Simulation summary

compound & symmetry & system & theory & remark & result \\
\hline
K3InBr4 & I4/mmm, tetragonal & - & r²SCAN & - & electron effective mass m* 0.42 m₀ \\
CoNiCd2 & P4/mmm & - & r²SCAN & without LO-TO splitting & highest optical phonon frequency at Γ 228 cm^-1 \\
Sc2BiSb5S12 & P1, triclinic & - & DFT-LDA & - & volume 24.5 Å^3/atom \\
BeCdHgZnS4 & Pm & - & PET-MAD-S 1.6 (machine-learned potential) & - & formation enthalpy -0.79 eV atom⁻¹ \\
AgCuSb & F-43m & -3% biaxial strain in the (001) plane & r²SCAN & - & D(E) averaged from about 0.2 eV below to about 0.2 eV above E_F 0.333 states/eV per atom; Fermi-surface average of v_F 9.804 10⁵ m/s; mean biaxial stress (tension positive) -2.722 GPa \\
ZnMoN2 & P6_3/mmc, hexagonal & - & HSEsol & - & calculated energy gap 0.94 eV \\
Ca2SnS3 & P-3m1 & - & optB88-vdW & - & m_h* (harmonic average over directions) 0.401 m₀ \\
Mg6Hf2ZrIn3 & C2/m, monoclinic & under an applied pressure of 6 GPa & r²SCAN & - & D(E) averaged from about 0.4 eV below to about 0.4 eV above E_F 0.392 states/eV per atom \\
MoVSi2 & P2/m & - & GGA-PBEsol & - & isotropic aggregate V_S 3.584 km s⁻¹; θ_D from elastic constants 503.3 K \\
Cu2ZnHfS4 & I-42m & -0.8% biaxial strain in the (001) plane & r²SCAN & - & ε_⊥ (normal to the (001) plane) 1.113 % \\
ScYAl2N4 & P2/m, monoclinic & - & mBJ & - & electron effective mass m* 0.45 m₀ \\
TaIr & Cmcm, orthorhombic & - & GGA-PBEsol & - & total-energy difference E − E_P4/mmm 31.17 meV atom⁻¹; ν (Hill average) 0.348; longitudinal sound speed in the polycrystalline material 4.614 km s⁻¹; isotropic aggregate V_S 2.229 km s⁻¹; θ_D from elastic constants 295.3 K \\
VZn & P2_1/m, monoclinic & - & HSE & - & D(E) averaged from about 0.2 eV below to about 0.2 eV above E_F 0.616 states/eV per atom \\
Ti5Ta & P-1 & - & HSE & - & D(E) averaged from about 0.2 eV below to about 0.2 eV above E_F 0.862 states/eV per atom \\
Pb2Sb2O4BrCl & Amm2, orthorhombic & - & DFT-LDA & - & electron effective mass m* 0.29 m₀ \\
HfGeO4 (hafnium germanate) & P-42_1m, tetragonal & - & r²SCAN & - & m_h* (harmonic average over directions) 1.996 m₀ \\